Calculated properties

| Compound | Space group | Theory | Energy of formation [eV per atom] | experiment |
|---|---|---|---|---|
| Cs4K2Ni2O7 | P-1, No. 2 | r2SCAN+rVV10 | -1.31 | - |
| CsVS2 | P-1, No. 2 | r2SCAN+rVV10 | -1.36 | - |
| Pb2TiVO6 | I4mm, No. 107 | r²SCAN | -2.34 | - |
| NaLuO2 | I4_1/amd, No. 141 | r2SCAN+rVV10 | -3.10 | - |
| Na7NbSiSe8 | P2_1, No. 4 | r²SCAN | -1.15 | - |
| CaMn2Bi2 | P-3m1, No. 164 | r²SCAN | -0.42 | - |
| Li2Au2In | P4_12_12, No. 92 | r²SCAN | -0.45 | - |
| AgCuNiF6 | R3, No. 146 | r2SCAN+U | -1.79 | - |
| RbMnN2 | Fd-3m, No. 227 | r²SCAN | -0.34 | - |
| C14 Laves phase ThMn2 | P63/mmc | r²SCAN | -0.02 | - |
| Mo4PtB4 | P222_1, No. 17 | GGA-PBE | -0.44 | - |
| KB3O5 | C2/c, No. 15 | r²SCAN | -2.56 | K2B6O10 (phase not stated): formation enthalpy = -1107.4 kcal/mol (polycrystal, 298 K, solution calorimetry) |
| Ca3PrPd2Hg2 | P4/mmm, No. 123 | r²SCAN | -0.62 | - |
| Tl3BiS3 | R3m, No. 160 | r2SCAN+rVV10 | -0.42 | - |
| MnSnO4 | P2_1/c, No. 14 | r2SCAN+rVV10 | -1.97 | - |
| Fe5SnS8 | R-3m | r²SCAN | -0.53 | - |